BaYCo4P4 (space group P4/mmm), (101) surface, 10.6 Å film / HSE06 / computed bandgap 0.0 eV
CsKNa10As4 (space group C2/m) / SCAN+rVV10 (remark: doubtful: the gap is so narrow that the bands may be crossed or inverted) / computed bandgap 0.1 eV